Calculated properties

SrZnP14 [Pnma] was studied in r2SCAN shifted to the HSE06 gap, where its refractive index along the a axis at 589 nm equals 3.42, its refractive index at 589 nm for light polarized along b equals 3.60 and its refractive index for 589 nm light polarised parallel to the c-axis equals 3.59.